Computed values

Zr3CN [Imm2]; LDA (remark: doubtful: it includes the strain energy of another functional's geometry); ΔE_mix vs. Immm Zr3N2 and Immm Zr3C2 -20.59 meV atom⁻¹